Simulation summary

Crystal; Space group; Theory; Result
NbNiS₄; No. 187; vdW-DF-cx; DOS within ~0.2 eV of E_F 0.555 states/eV per atom
SnAuAg₂; No. 25; GGA-PBE; DOS within ~0.2 eV of E_F 0.258 states/eV per atom
TiV; R-3m; DFT-LDA; "DOS within ~0.2 eV of E_F 1.779 states/eV per atom; average electron speed at the Fermi level 3.311 10⁵ m/s"
Cd₃S₂Se; No. 164; DFT-LDA; "DOS within ~0.2 eV of E_F 0.204 states/eV per atom; isotropic shear modulus μ (Hill approximation) 38.50 GPa; VRH Young's modulus 100.8 GPa; elastic constant C11 135.7 GPa; elastic constant C12 60.17 GPa; elastic constant C13 68.43 GPa"